Formula	Symmetry	Case	Functional	Result
PbSnS2	R-3m	Al_Sn, site fraction 1/7	PBEsol	calculated energy separation between the highest filled and lowest empty states 0.000 eV
Ba2SnTe3(001)	C2/c	18.1 Å slab	HSE06	ionization potential (IP) 4.23 eV
Ca3CrN3(001)	Cmcm	10.0 Å slab	r²SCAN	conduction band minimum below the vacuum level 2.74 eV
MgPd2Zn	P4/mmm	-	PBEsol	mean atomic volume 14.6 Å³ per atom